Calculated properties

| formula | symmetry | case | theory | remark | result |
|---|---|---|---|---|---|
| bixbyite In2O3 | Ia-3 | Fe on In's site, S6-symmetric In site, charge +1, 4 unpaired electrons, no free-carrier scattering, 1e20 defects/cm³ | HSE06 (partly with r2SCAN force constants) + T-matrix and Boltzmann transport | the same calculation in r2SCAN missed its lab check on dopants that give free carriers; leaves out scattering by the defect's spin or reorientation; the change in the bonds probably reaches beyond the atoms calculated | lattice thermal conductivity κ_L at 300 K in the mass-only approximation for defect scattering 12.5 W/(m K) |
| amorphous HfO2 on amorphous InGa3Zn2O8 | - | added F atom (bonded to 1 Hf at 1.95 Å; 1.0 Å into the amorphous InGa3Zn2O8 from the interface) at an O vacancy with added 2 F (charge 0; 1.4 Å into the amorphous InGa3Zn2O8 from the interface) in a stack | HSE | one small model of the interface; includes a wider rearrangement of the stack | IAO atomic charge of fluorine in the electronic ground state -0.51 e |
| TaCl5 on hydroxylated wz-ZnO(0001) with 5.6 nm⁻² bridging OH | - | coverage 0.92 per nm², reacted: split into TaCl4 (on O and Zn) and Cl (on Zn), 1 Ta-Cl bond opened | HSE06-D3//r2SCAN+rVV10 | not checked against measurements; the slab has an unscreened polarization field; other products may be lower | E_ads for reactive adsorption from the gas phase (negative if exothermic) -5.38 eV |
| clean Ir(111) | - | ordered monolayer of the carboxylic acid C7H5F9O2 (R-COOH → RCOO* + ½ H2, R = 1H,1H,2H,2H-perfluorohexyl), areal density 2.24 nm⁻², 1-molecule supercell | BEEF-vdW on rev-vdW-DF2 geometries | not checked against measurements | substrate work function before coating 5.72 eV |
| 4H-SiC | No. 186 | substitutional Ru impurity at the Si site, 4H polytype, charge +1, spin 1/2, on the hexagonal site of Si, about C1 symmetry, nucleus: Si with 4 C at 1.88 to 1.91 Å, 3.11 Å from the atom with the most spin | PBEsol on HSE06 geometries | sensitive to the k-mesh; the isotropic part lacks core polarization | Si-29 contact hyperfine constant -20.3 MHz; ²⁹Si anisotropic hyperfine parameter b (with A∥ = a + 2b) -4.01 MHz |
| amorphous oxide with a metal composition of In:Ga:Zn = 1:4:1 | - | In atom (bonded to 5 O; to 6 O without the defect; 2.39 Å from the defect) at an O vacancy holding one H (charge +1; as H on metal; the missing O was bonded to 1 In, 2 Ga and 1 Zn; nearest metals Ga at 1.8 Å, Zn at 2.1 Å, Ga at 2.3 Å, In at 2.4 Å and Ga at 3.5 Å) | LAK on r2SCAN geometries | such values missed their lab check, which had only other elements; a learned potential made the glass | ¹¹⁵In quadrupolar coupling constant C_Q 98 MHz |
| clean AlAs(110) | - | reaction GeH4(g) → GeH3* + H* (dissociative adsorption; GeH3 goes to the Al atom and H to the As atom) at two bonded surface atoms (bare Al and bare As), 1.36 nm² cell | rev-vdW-DF2//r2SCAN+rVV10 | not checked against measurements | pre-reaction adsorption energy (negative = energetically favorable) -0.40 eV; final-state energy referenced to the separated reactants 0.01 eV; ΔE from the isolated reactants to the product at the lowest-energy site found -0.73 eV |
| clean rutile SnO2(110) | - | ordered monolayer of the alcohol C10H5F17O (R-OH → RO* + H*, R = 1H,1H,2H,2H-perfluorodecyl, H* on a surface anion), areal density 3.11 nm⁻², 2-molecule supercell | BEEF-vdW on rev-vdW-DF2 geometries | this kind of calculation missed its lab check; sensitive to the slab's thickness; such changes were mostly too negative | Φ_coated − Φ_uncoated (step in E_vac at zero band bending) 0.16 eV |
| (100) face of germanium in the 2×1 reconstruction, with each dimer passivated by one OH and one H and OH confined to one side of the row | - | etch step (*Ge)2(*GeH)Ge(OH) + HBr(g) → (*Ge)2(*GeH)GeBr + H2O(g) (HBr replacing OH), at the Ge that loses its 1.80 Å bond, starting from O at 1.80 Å and Ge at 2.44, 2.45, 2.52 Å, 1.28 nm² surface cell | r2SCAN+rVV10 | - | shift in the out-of-plane dipole per cell relative to the pre-step surface (positive toward vacuum, after reaction and loss of any volatile product) -0.20 e Å |
| gaseous AlCl3(thf) | - | name: trichloro(tetrahydrofuran)aluminium | G0W0@ωB97X-D3(BJ)//ωB97X-D3(BJ) | not checked against measurements | electron binding energy of occupied level 2, numbered downward from the highest with degenerate levels taken together 11.4 eV; electron binding energy of occupied level 3, numbered downward from the highest with degenerate levels taken together 11.7 eV; electron binding energy of occupied level 4, numbered downward from the highest with degenerate levels taken together 12.3 eV; electron binding energy of occupied level 5, numbered downward from the highest with degenerate levels taken together 12.9 eV; electron binding energy of occupied level 6, numbered downward from the highest with degenerate levels taken together 13.0 eV; electron binding energy of occupied level 7, numbered downward from the highest with degenerate levels taken together 13.5 eV |
| SiHCl2* on Co/Si-terminated CoSi(100) with 1.9 EtCp/nm² | - | supercell area of 1.56 nm² | rev-vdW-DF2 | - | minimum adsorbate–surface Si–Co distance 2.23 angstrom; nearest-neighbor distance from adsorbate Si to surface Si 2.69 angstrom; minimum adsorbate–surface H–Co distance 1.59 angstrom; longest intra-adsorbate Cl-Si bond length 2.15 angstrom; Si–H bond distance in the adsorbate 1.74 angstrom |
| AlH2(iPr-amd) adsorbed on Al-terminated θ-CuAl2(001) | - | iPr-amd: N,N'-diisopropylacetamidinate | detailed balance with unit sticking on optB88-vdW//rev-vdW-DF2 | the same calculation in rev-vdW-DF2 missed its lab check on binding energies | common logarithm of the desorption rate coefficient k_des in s⁻¹ at 200 °C 1.4 |